Calculated properties

Q: What does HSE06 ΔSCF give for a Si atom (bonded to 3 O at 1.62 to 1.65 Å and 1 Si at 2.51 Å; 1.3 Å from the defect's centre; 5.3 Å into the amorphous SiO2 from the interface) at an O vacancy (charge 0; 4.5 Å into the amorphous SiO2 from the interface) in a stack of SiO2 on Si0.75Ge0.25(001) pseudomorphic to Si (remark: atoms' shifts narrowly missed their lab check; one small model of the interface; the alloy is an ordered stand-in; the frozen core made Si's shifts 12% too large in test molecules)?
A: The core-level Si 2p binding-energy shift (relative to the same atom without the defect) is -0.59 eV.

Task: estimate the HSE06 ΔSCF on r2SCAN geometries result for the nitrogen–nitrogen complex (NSi–NSi) in Si (charge 0, atom: Si with 1 N at 1.83 Å and 3 Si at 2.36 to 2.42 Å, 1.8 Å from the defect) (remark: such values missed their lab check; one k-point can split like atoms by about 0.3 eV; the frozen core may make Si's shifts 10 to 20% too large; r2SCAN's shift here is over 25% off that measured for like bonds).
Answer: core-level Si 2p binding-energy shift (relative to the perfect crystal) 0.92 eV